DFT results

According to r²SCAN, Sr2MgPt (space group Cmcm) has an absorption of a small sphere in water (400 to 700 nm) of 37 μm²/μm³ and an absorption of a small sphere in water (700 to 1350 nm) of 7.3 μm²/μm³.
According to r²SCAN, Nb4C2AsP (space group P-6m2) has an absorption of a small sphere in water (400 to 700 nm) of 13 μm²/μm³ and an absorption of a small sphere in water (700 to 1350 nm) of 5.2 μm²/μm³.
According to r²SCAN, LaPdAgSi2 (space group I-4m2) has an absorption of a small sphere in water (400 to 700 nm) of 19 μm²/μm³ and an absorption of a small sphere in water (700 to 1350 nm) of 8.2 μm²/μm³.
At the r²SCAN level, ordered Zr0.5Ti1.5Ru (space group P4/mmm) shows an absorption of a small sphere in water (400 to 700 nm) of 8.9 μm²/μm³ and an absorption of a small sphere in water (700 to 1350 nm) of 3.5 μm²/μm³.
At the r²SCAN level, TaNbMo (space group I4mm) shows an absorption of a small sphere in water (400 to 700 nm) of 11 μm²/μm³ and an absorption of a small sphere in water (700 to 1350 nm) of 4.3 μm²/μm³.
According to r²SCAN, CaIr5P2 (space group Immm) has an absorption of a small sphere in water (400 to 700 nm) of 13 μm²/μm³ and an absorption of a small sphere in water (700 to 1350 nm) of 5.1 μm²/μm³.
According to r²SCAN, Hf2Zr3Zn (space group P4/mmm) has an absorption of a small sphere in water (400 to 700 nm) of 16 μm²/μm³ and an absorption of a small sphere in water (700 to 1350 nm) of 5.1 μm²/μm³.
According to r²SCAN, Sc3GaCN (space group P-3m1) has an absorption of a small sphere in water (400 to 700 nm) of 24 μm²/μm³ and an absorption of a small sphere in water (700 to 1350 nm) of 7.0 μm²/μm³.
According to r²SCAN, platinum monoboride (space group I4/mmm) has an absorption of a small sphere in water (400 to 700 nm) of 8.2 μm²/μm³ and an absorption of a small sphere in water (700 to 1350 nm) of 3.6 μm²/μm³.
At the r²SCAN level, Ta4NbW5 (space group P4/mmm) shows an absorption of a small sphere in water (400 to 700 nm) of 14 μm²/μm³ and an absorption of a small sphere in water (700 to 1350 nm) of 4.5 μm²/μm³.
According to r²SCAN, Ba2Au3ZnGe4 (space group P-4m2) has an absorption of a small sphere in water (400 to 700 nm) of 19 μm²/μm³ and an absorption of a small sphere in water (700 to 1350 nm) of 7.0 μm²/μm³.
At the r²SCAN level, SrPdPtAl5 (space group Imm2) shows an absorption of a small sphere in water (400 to 700 nm) of 17 μm²/μm³ and an absorption of a small sphere in water (700 to 1350 nm) of 5.1 μm²/μm³.
At the r²SCAN level, CrMn (space group Pm-3m) shows an absorption of a small sphere in water (400 to 700 nm) of 11 μm²/μm³ and an absorption of a small sphere in water (700 to 1350 nm) of 10 μm²/μm³.
At the r²SCAN level, Nb3NiSi3 (space group C2/m) shows an absorption of a small sphere in water (400 to 700 nm) of 13 μm²/μm³ and an absorption of a small sphere in water (700 to 1350 nm) of 5.0 μm²/μm³.
According to r²SCAN, VH2 (space group I4/mmm) has an absorption of a small sphere in water (400 to 700 nm) of 18 μm²/μm³ and an absorption of a small sphere in water (700 to 1350 nm) of 4.0 μm²/μm³.
According to r²SCAN, BaCu3In2 (space group Cmcm) has an absorption of a small sphere in water (400 to 700 nm) of 20 μm²/μm³ and an absorption of a small sphere in water (700 to 1350 nm) of 4.7 μm²/μm³.
According to r²SCAN, Ca2YInO (space group P4/mmm) has an absorption of a small sphere in water (400 to 700 nm) of 19 μm²/μm³ and an absorption of a small sphere in water (700 to 1350 nm) of 5.1 μm²/μm³.
According to r²SCAN, Y2Sc4Si3O2 (space group I4/mmm) has an absorption of a small sphere in water (400 to 700 nm) of 16 μm²/μm³ and an absorption of a small sphere in water (700 to 1350 nm) of 6.4 μm²/μm³.
According to r2SCAN+rVV10, RbLuCuSe3 (space group Cmcm) has an absorption of a small sphere in water (400 to 700 nm) of 4.7 μm²/μm³ and an absorption of a small sphere in water (700 to 1350 nm) of 16 μm²/μm³.
At the r²SCAN level, HfPt4Al3 (space group R-3m) shows an absorption of a small sphere in water (400 to 700 nm) of 21 μm²/μm³ and an absorption of a small sphere in water (700 to 1350 nm) of 4.2 μm²/μm³.
According to r²SCAN, Zr2Mn3Ni (space group R-3m) has an absorption of a small sphere in water (400 to 700 nm) of 14 μm²/μm³ and an absorption of a small sphere in water (700 to 1350 nm) of 4.4 μm²/μm³.
At the r2SCAN+rVV10 level, CaRh4Bi12 (space group Im-3) shows an absorption of a small sphere in water (400 to 700 nm) of 12 μm²/μm³ and an absorption of a small sphere in water (700 to 1350 nm) of 3.3 μm²/μm³.
According to r2SCAN+rVV10, BaAgAuSb2 (space group I-4m2) has an absorption of a small sphere in water (400 to 700 nm) of 14 μm²/μm³ and an absorption of a small sphere in water (700 to 1350 nm) of 4.6 μm²/μm³.
According to r²SCAN, ScZr (space group Pmmn) has an absorption of a small sphere in water (400 to 700 nm) of 14 μm²/μm³ and an absorption of a small sphere in water (700 to 1350 nm) of 5.3 μm²/μm³.
At the r²SCAN level, osmium monosilicide (space group Pm-3m) shows an absorption of a small sphere in water (400 to 700 nm) of 5.9 μm²/μm³ and an absorption of a small sphere in water (700 to 1350 nm) of 14 μm²/μm³.
According to r2SCAN+rVV10, Ba4Pt2Cl (space group R-3m) has an absorption of a small sphere in water (400 to 700 nm) of 21 μm²/μm³ and an absorption of a small sphere in water (700 to 1350 nm) of 12 μm²/μm³.
At the r²SCAN level, La3RuN (space group Pnma) shows an absorption of a small sphere in water (400 to 700 nm) of 15 μm²/μm³ and an absorption of a small sphere in water (700 to 1350 nm) of 6.3 μm²/μm³.
According to r²SCAN, LaCu4P2 (space group R-3m) has an absorption of a small sphere in water (400 to 700 nm) of 13 μm²/μm³ and an absorption of a small sphere in water (700 to 1350 nm) of 4.8 μm²/μm³.
According to r²SCAN, Ta3Cr (space group P4/mmm) has an absorption of a small sphere in water (400 to 700 nm) of 12 μm²/μm³ and an absorption of a small sphere in water (700 to 1350 nm) of 5.4 μm²/μm³.
At the r²SCAN level, Mg2TiRh3 (space group Cmmm) shows an absorption of a small sphere in water (400 to 700 nm) of 13 μm²/μm³ and an absorption of a small sphere in water (700 to 1350 nm) of 5.8 μm²/μm³.
At the r²SCAN level, Pd2MnSi (space group Cmcm) shows an absorption of a small sphere in water (400 to 700 nm) of 18 μm²/μm³ and an absorption of a small sphere in water (700 to 1350 nm) of 6.1 μm²/μm³.
At the r²SCAN level, BaAu2Ga5 (space group Immm) shows an absorption of a small sphere in water (400 to 700 nm) of 12 μm²/μm³ and an absorption of a small sphere in water (700 to 1350 nm) of 3.8 μm²/μm³.